Computed values

phonons at Γ and the response to a field (r²SCAN) run on RbSnSiH [P3m1], temperature: 300, bands: hse06, carriers: electrons, doping: 19 finished: static dielectric constant εs (AMSET input) = 10.2, effective POP energy = 21 meV
phonons at Γ and the response to a field (r²SCAN+rVV10) run on orthorhombic Au1 Bi1 Cs2 [Cmcm, orthorhombic], temperature: 600, carriers: electrons, doping: 19 finished: static dielectric constant εs (AMSET input) = 11.5, effective POP energy = 8 meV
phonons at Γ and the response to a field (r²SCAN) run on CuAlSeS [I212121], temperature: 300, bands: hse06, carriers: holes, doping: 19 finished: static dielectric constant εs (AMSET input) = 8.4, effective POP energy = 45 meV
phonons at Γ and the response to a field (r²SCAN+rVV10) run on tetragonal Be1 Ge1 Mg1 Se4 [I-4, tetragonal], temperature: 300, carriers: holes, doping: 19 finished: static dielectric constant εs (AMSET input) = 8.7, effective POP energy = 35 meV
phonons at Γ and the response to a field (r²SCAN) run on orthorhombic Be1 Li6 O4 [Pban, orthorhombic], temperature: 300, bands: hse06, carriers: holes, doping: 19 finished: static dielectric constant εs (AMSET input) = 11.2, effective POP energy = 66 meV
phonons at Γ and the response to a field (r²SCAN) run on rhombohedral Bi1 Li1 S2 [R-3m, rhombohedral], temperature: 300, bands: hse06, carriers: holes, doping: 19 finished: static dielectric constant εs (AMSET input) = 180.8, effective POP energy = 37 meV
phonons at Γ and the response to a field (r²SCAN) run on YP5 [P21/m], temperature: 300, bands: hse06, carriers: holes, doping: 19 finished: static dielectric constant εs (AMSET input) = 13.4, effective POP energy = 27 meV
phonons at Γ and the response to a field (r²SCAN) run on ZnBe2S3 [Cmc21] finished: static dielectric constant εs (AMSET input) = 7.7, effective POP energy = 53 meV
phonons at Γ and the response to a field (r²SCAN) run on cubic P4 Th3 [I-43d, cubic] finished: static dielectric constant εs (AMSET input) = 34.5, effective POP energy = 36 meV
phonons at Γ and the response to a field (r²SCAN) run on rhombohedral As2 Cu3 K1 Na2 [R-3m, rhombohedral], temperature: 600, bands: hse06, carriers: electrons, doping: 20 finished: static dielectric constant εs (AMSET input) = 15.2, effective POP energy = 20 meV
phonons at Γ and the response to a field (r²SCAN+rVV10) run on TlScS2 [R-3m], temperature: 600, bands: hse06, carriers: electrons, doping: 19 finished: static dielectric constant εs (AMSET input) = 27.1, effective POP energy = 30 meV
phonons at Γ and the response to a field (r²SCAN) run on trigonal Al4 Ga2 O9 [P-3c1, trigonal], temperature: 300, bands: hse06, carriers: holes, doping: 19 finished: static dielectric constant εs (AMSET input) = 11.2